Simulation summary

r²SCAN run on Pd2Pt8WCr (Fmmm, No. 69) finished: mean distance from Cr to its 12 nearest neighbours = 2.752 Å